Computed values

r2SCAN+D3(BJ) run on Mo2SeS3 (space group #6), two-dimensional structure, 2 layers thick (remark: doubtful) finished: ionization potential (IP) = 5.85 eV
SCAN+rVV10 run on Au4Ag3Bi (space group #51), point defect Vac_Ag^0 (site 3 of 3), relative to the pure elements, supercell of 32 atoms (remark: doubtful: it includes the strain energy of another functional's geometry) finished: E_f = 0.44 eV
r2SCAN+rVV10 run on KRhSe2 (space group P-3m1), (10-10) surface, 9.9 Å film finished: ionization potential (IP) = 4.23 eV
DFT-LDA run on Ge3Si2C (11-20) surface (space group #156), thickness t = 9.2 Å (remark: doubtful: it includes the strain energy of another functional's geometry) finished: surface energy γ = 0.63 J m⁻²
r2SCAN meta-GGA run on SrIn2P2 (space group #166), point defect Zn_In, 1 in every 14 substituted (remark: doubtful) finished: substitution energy = 0.53 eV
DFT (PBEsol) run on Fe2Co2PtNi (10-10) surface (space group #164), thickness t = 7.0 Å (remark: doubtful: the cells may differ in a second way, such as a distortion that only some of them made, so their differences needn't come from the stated change) finished: surface energy γ = 2.25 J m⁻²
r2SCAN meta-GGA run on BaSrCa2Zn4Sn4 (space group #12) (remark: doubtful: it relaxed to a cell whose proportions differ from the given one's by over 8%) finished: D(E) averaged from about 0.4 eV below to about 0.4 eV above E_F = 0.219 states/eV per atom
optB88-vdW run on La5Ir2 (space group C2/c), (001) surface, 7.3 Å film finished: D(E) averaged from about 0.2 eV below to about 0.2 eV above E_F = 1.077 states/eV per atom